crystal, symmetry, functional, result
Cs2Au2SeS, Amm2, r2SCAN+rVV10 shifted to the HSE06 gap, n∞ 2.17; clamped-ion dielectric permittivity ε(∞) 4.69; n at 589 nm 2.28; birefringence in the long-wavelength limit 0.357; 589 nm birefringence 0.435; Vd 13
trigonal Fe3 Si2 Ti1, "P-3m1, no. 164", r2SCAN shifted to the HSE06 gap, n∞ 4.60; clamped-ion dielectric permittivity ε(∞) 21.1; n at 589 nm 5.46; birefringence in the long-wavelength limit 0.031; 589 nm birefringence 0.542; threshold energy for direct absorption of 1 per micrometer 1.28 eV
monoclinic Mg1 O9 V3, "C2/c, no. 15", r2SCAN shifted to the HSE06 gap, n∞ 2.67; clamped-ion dielectric permittivity ε(∞) 7.14; n at 589 nm 1.22; birefringence in the long-wavelength limit 1.441; 589 nm birefringence 1.512; threshold energy for direct absorption of 1 per micrometer 1.17 eV
NaTlSn2F6, R3, r2SCAN+rVV10 shifted to the HSE06 gap, n∞ 1.75; clamped-ion dielectric permittivity ε(∞) 3.05; n at 589 nm 1.80; birefringence in the long-wavelength limit 0.006; 589 nm birefringence 0.009; Vd 20
graţianite (Bi2MnS4), -, r2SCAN shifted to the HSE06 gap, n∞ 3.10; clamped-ion dielectric permittivity ε(∞) 9.62; n at 589 nm 3.58; birefringence in the long-wavelength limit 0.220; 589 nm birefringence 0.259; threshold energy for direct absorption of 1 per micrometer 2.32 eV
orthorhombic Nb1 O6 Ta1 Zn1, "P2_12_12, no. 18", r2SCAN shifted to the HSE06 gap, n∞ 2.16; clamped-ion dielectric permittivity ε(∞) 4.67; n at 589 nm 2.21; birefringence in the long-wavelength limit 0.079; 589 nm birefringence 0.085; Vd 31
tetragonal Ba1 H4 Zn1, "I4_1/amd, no. 141", r2SCAN shifted to the HSE06 gap, n∞ 2.01; clamped-ion dielectric permittivity ε(∞) 4.05; n at 589 nm 2.09; birefringence in the long-wavelength limit 0.010; 589 nm birefringence 0.015; Vd 17
orthorhombic Sr1 Te4 Y2, "Cmcm, no. 63", r2SCAN+rVV10 shifted to the HSE06 gap, n∞ 2.76; clamped-ion dielectric permittivity ε(∞) 7.60; n at 589 nm 3.11; birefringence in the long-wavelength limit 0.037; 589 nm birefringence 0.065; threshold energy for direct absorption of 1 per micrometer 1.78 eV
monoclinic Cs4 O6 Y2, "C2/m, no. 12", r2SCAN shifted to the HSE06 gap, n∞ 1.84; clamped-ion dielectric permittivity ε(∞) 3.37; n at 589 nm 1.87; birefringence in the long-wavelength limit 0.070; 589 nm birefringence 0.077; Vd 33
LaAgF4, P4/mmm, r2SCAN shifted to the HSE06 gap, n∞ 1.59; clamped-ion dielectric permittivity ε(∞) 2.53; n at 589 nm 1.60; birefringence in the long-wavelength limit 0.009; 589 nm birefringence 0.010; Vd 71
pyrochlore indium disilicate, -, r2SCAN shifted to the HSE06 gap, n∞ 1.90; clamped-ion dielectric permittivity ε(∞) 3.62; n at 589 nm 1.93; Vd 50; threshold energy for direct absorption of 1 per micrometer 4.79 eV; calculated optical absorption onset relative to Eg 1.08 eV
monoclinic Co1 O6 Sb1 Sr2, "C2/m, no. 12", r2SCAN+U shifted to the HSE06 gap, n∞ 2.10; clamped-ion dielectric permittivity ε(∞) 4.42; n at 589 nm 2.22; birefringence in the long-wavelength limit 0.195; 589 nm birefringence 0.273; Vd 10
monoclinic C12H8Cu2N4S3, "P2/c, no. 13", r2SCAN+rVV10 shifted to the HSE06 gap, n∞ 1.99; clamped-ion dielectric permittivity ε(∞) 3.96; n at 589 nm 2.10; birefringence in the long-wavelength limit 0.396; 589 nm birefringence 0.455; threshold energy for direct absorption of 1 per micrometer 2.79 eV
rhombohedral Bi2 Ca1 Se4, "R-3m, no. 166", r2SCAN shifted to the HSE06 gap + spin-orbit coupling, n∞ 3.60; clamped-ion dielectric permittivity ε(∞) 13.0; n at 589 nm 3.98; birefringence in the long-wavelength limit 0.357; 589 nm birefringence 0.040; threshold energy for direct absorption of 1 per micrometer 0.75 eV
rhombohedral Ca3 N8 W1 Zr3, "R-3m, no. 166", r2SCAN shifted to the HSE06 gap, n∞ 2.83; clamped-ion dielectric permittivity ε(∞) 8.01; n at 589 nm 3.32; birefringence in the long-wavelength limit 0.321; 589 nm birefringence 0.523; threshold energy for direct absorption of 1 per micrometer 2.04 eV
cubic Al3 Cr2 O12 Y3, "Ia-3d, no. 230", r2SCAN+U shifted to the HSE06 gap, n∞ 1.87; clamped-ion dielectric permittivity ε(∞) 3.51; n at 589 nm 1.90; Vd 51; threshold energy for direct absorption of 1 per micrometer 5.19 eV; calculated optical absorption onset relative to Eg 0.22 eV
Ruddlesden–Popper NaNdTiO4, "P4/nmm, no. 129", r2SCAN shifted to the HSE06 gap, n∞ 2.00; clamped-ion dielectric permittivity ε(∞) 3.99; n at 589 nm 2.04; birefringence in the long-wavelength limit 0.063; 589 nm birefringence 0.062; Vd 33
monoclinic Co3 Mg1 Sb3 Ta2, "Cc, no. 9", r2SCAN shifted to the HSE06 gap, n∞ 4.04; clamped-ion dielectric permittivity ε(∞) 16.3; n at 589 nm 5.46; birefringence in the long-wavelength limit 0.018; 589 nm birefringence 0.138; threshold energy for direct absorption of 1 per micrometer 1.78 eV
triclinic Cl6 K1 Li2 Ti1, "P-1, no. 2", r2SCAN+U+rVV10 shifted to the HSE06 gap, n∞ 1.68; clamped-ion dielectric permittivity ε(∞) 2.84; n at 589 nm 1.72; birefringence in the long-wavelength limit 0.031; 589 nm birefringence 0.039; threshold energy for direct absorption of 1 per micrometer 2.95 eV
AgCoF4, P-1, r2SCAN+U shifted to the HSE06 gap, n∞ 1.92; clamped-ion dielectric permittivity ε(∞) 3.69; n at 589 nm 2.72; birefringence in the long-wavelength limit 0.438; 589 nm birefringence 1.245; threshold energy for direct absorption of 1 per micrometer 2.01 eV
tetragonal Mg1 S2 Zn1, "I-42d, no. 122", r2SCAN shifted to the HSE06 gap, n∞ 2.12; clamped-ion dielectric permittivity ε(∞) 4.49; n at 589 nm 2.19; birefringence in the long-wavelength limit 0.007; 589 nm birefringence 0.008; Vd 22
cubic Eu1 H6 Ir1 Rb1, "F-43m, no. 216", r2SCAN shifted to the HSE06 gap, n∞ 1.90; clamped-ion dielectric permittivity ε(∞) 3.60; n at 589 nm 1.96; threshold energy for direct absorption of 1 per micrometer 2.75 eV; calculated optical absorption onset relative to Eg 0.02 eV; threshold energy for direct absorption of 10 per micrometer 4.28 eV
C11H8O4, P-1, r2SCAN+rVV10 shifted to the HSE06 gap, n∞ 1.85; clamped-ion dielectric permittivity ε(∞) 3.42; n at 589 nm 1.95; birefringence in the long-wavelength limit 0.642; 589 nm birefringence 0.805; Vd 9.7
monoclinic Na3 O8 P2 Tl1, "C2/m, no. 12", r2SCAN shifted to the HSE06 gap, n∞ 1.71; clamped-ion dielectric permittivity ε(∞) 2.91; n at 589 nm 1.74; birefringence in the long-wavelength limit 0.058; 589 nm birefringence 0.069; Vd 32
triclinic Ag2 Cl6 Cu1 Hg1, "P1, no. 1", r2SCAN+rVV10 shifted to the HSE06 gap, n∞ 2.11; clamped-ion dielectric permittivity ε(∞) 4.43; n at 589 nm 2.48; birefringence in the long-wavelength limit 0.228; 589 nm birefringence 0.652; threshold energy for direct absorption of 1 per micrometer 2.16 eV
monoclinic K2 S6 Tc3, "C2/c, no. 15", r2SCAN shifted to the HSE06 gap, n∞ 2.97; clamped-ion dielectric permittivity ε(∞) 8.83; n at 589 nm 3.76; birefringence in the long-wavelength limit 0.124; 589 nm birefringence 0.392; threshold energy for direct absorption of 1 per micrometer 1.88 eV
tetragonal Br2 Cl4 Rb2 V1, "I4/mmm, no. 139", r2SCAN+U+rVV10 shifted to the HSE06 gap, n∞ 1.97; clamped-ion dielectric permittivity ε(∞) 3.89; n at 589 nm 2.18; birefringence in the long-wavelength limit 0.055; 589 nm birefringence 0.114; threshold energy for direct absorption of 1 per micrometer 2.34 eV
monoclinic Ce1 Cs2 Np2 S6, "C2/m, no. 12", r2SCAN+rVV10 shifted to the HSE06 gap, n∞ 2.21; clamped-ion dielectric permittivity ε(∞) 4.88; n at 589 nm 2.70; birefringence in the long-wavelength limit 0.375; 589 nm birefringence 1.275; threshold energy for direct absorption of 1 per micrometer 1.73 eV
triclinic Ba2 Mg1 Mo4 O28 P8, "P1, no. 1", r2SCAN+U shifted to the HSE06 gap, n∞ 1.75; clamped-ion dielectric permittivity ε(∞) 3.07; n at 589 nm 1.78; birefringence in the long-wavelength limit 0.035; 589 nm birefringence 0.047; Vd 30
monoclinic F8 K2 P1, "C2/m, no. 12", r2SCAN shifted to the HSE06 gap, n∞ 1.36; clamped-ion dielectric permittivity ε(∞) 1.86; n at 589 nm 1.37; birefringence in the long-wavelength limit 0.136; 589 nm birefringence 0.159; Vd 43
K4Sm3BiS8, R-3m, r2SCAN+rVV10 shifted to the HSE06 gap, n∞ 2.28; clamped-ion dielectric permittivity ε(∞) 5.21; n at 589 nm 2.41; birefringence in the long-wavelength limit 0.150; 589 nm birefringence 0.193; Vd 13
orthorhombic Ag2 Nb1 O6 Ta1, "P2_12_12, no. 18", r2SCAN shifted to the HSE06 gap, n∞ 2.33; clamped-ion dielectric permittivity ε(∞) 5.42; n at 589 nm 2.43; birefringence in the long-wavelength limit 0.045; 589 nm birefringence 0.057; Vd 17